Calculated properties

amorphous gallium zinc oxide with an atomic Ga:Zn ratio of 1:5, Zn atom (bonded to 4 O; 2.50 Å from the defect) at interstitial H (charge -1; as a hydroxyl; nearest metals Ga at 2.4 Å, Zn at 2.5 Å, Zn at 2.5 Å, Zn at 2.6 Å and Zn at 3.0 Å); r2SCAN (remark: such values missed their lab check; a learned potential made the glass; it may ionize in a larger cell; metals trap two of the electrons, and in HSE06 such forms are almost never as stable as charge +1; includes a lasting rearrangement of the glass); quadrupole coupling C_Q of ⁶⁷Zn: -15.2 MHz; field-gradient asymmetry η: 0.55
diamond cubic Si [Fd-3m, #227], Sb–N defect pair (Sb_{Si}–N_{i}), charge 0, Cs symmetry, local vibrational mode: the 2nd highest of 3; r2SCAN; harmonic wavenumber: 666 cm-1; harmonic wavenumber (64-site cell, one k-point): 679 cm-1; harmonic wavenumber (¹⁵N in place of ¹⁴N at the defect's N): 653 cm-1; harmonic wavenumber (³⁰Si in place of ²⁸Si at a Si 1.74 Å from the defect's N): 660 cm-1
freestanding HfO2 membrane with (101) faces and 8 cation layers, derived from the monoclinic P21/c polymorph, with 2 H2O taken up on each face per 41 Å² cell; one-shot HSE06 on r2SCAN+rVV10 orbitals and geometries (remark: not checked against measurements); energy relative to the bulk monoclinic (P21/c) phase and free H2O at 0 K: 101.3 meV per cation
surface reaction HN(CH3)2_ads → CH3NHCH2_ads + H_ads on single-crystal Ru(0001); RPBE//rev-vdW-DF2 (remark: not checked against measurements); reaction energy (each species adsorbed separately): -0.08 eV
an isolated pair of neutral C and Hf atoms, lowest electronic state found, classical scattering by the repulsive part of the potential, by centre-of-mass energy; scalar-relativistic ωB97M-V (remark: not checked against measurements); momentum-transfer cross section (at 100 eV): 2.56 Å²; momentum-transfer cross section (at 300 eV): 1.56 Å²; momentum-transfer cross section (at 1000 eV): 0.775 Å²; momentum-transfer cross section (at 3000 eV): 0.362 Å²
dissociation of adsorbed CoCl into adsorbed Co and adsorbed Cl on Al/Co-terminated CoAl(110); optB88-vdW//rev-vdW-DF2 (remark: this method puts whole depositions too far uphill; the program warned about an electronic state); reaction energy (each species adsorbed separately): 0.03 eV
H_i defect in amorphous In-Zn oxide, cation ratio In:Zn = 1:3, mean over samples; HISS + transition-state theory with r2SCAN prefactors (remark: a learned potential made the glass; the activation energy is too high, to judge by measurements); activation energy of the defect's diffusivity (charge +1, 100 to 400 °C): 1.36 eV
reaction Mo(N(CH3)2)2* → Mo(N(CH3)2)* + N(CH3)2* on Si-terminated Mo3Si(110); RPBE//rev-vdW-DF2; activation barrier from the adsorbed reactant: 0.30 eV
ZrAl3 [I4/mmm], (112) surface, outer planes as cut: Al2/Zr/Al/Al2 at depths of 0.0/0.6/0.7/1.3 Å, axes: 4.0 × 4.0 × 17.3 Å; rev-vdW-DF2 (remark: not checked against measurements); work function: 4.3 eV [experiment: ZrAl3 (phase not stated): work function = 3.31 eV (1400 K, approximate)]
HfCl4 adsorbate on a clean ZrN(100) substrate, coverage 0.73 per nm², intact; r2SCAN+rVV10; deformation energy of the surface: 0.60 eV; deformation energy of the adsorbate: 2.95 eV; interaction energy of the deformed adsorbate and surface: -8.46 eV; nonlocal dispersion term of the adsorption energy: -0.68 eV; zero-point energy change on adsorption: 0.03 eV; highest harmonic wavenumber of the adsorbate: 299 cm-1
gaseous HfF4(thf), name: tetrafluoro(tetrahydrofuran)hafnium; ωB97M-V without VV10//ωB97X-D3(BJ); dipole moment: 6.88 D
diamond-cubic Ge, vacancy–H defect pair (V_{Ge}–H_{i}), net spin 0 μB at charge -1 and 1 μB at charge -2; DD-r2SCAN (remark: the spin is unsure; depends on the cell's size; such values missed their lab check); relaxation energy (charge -1, from the geometry of charge -2): 0.03 eV; Huang Rhys factor (charge -1, from the geometry of charge -2): 2.4; effective phonon energy (charge -1, along the -1/-2 configuration coordinate): 11 meV; relaxation energy (charge -2, from the geometry of charge -1): 0.03 eV; Huang Rhys factor (charge -2, from the geometry of charge -1): 2.7; effective phonon energy (charge -2, along the -1/-2 configuration coordinate): 12 meV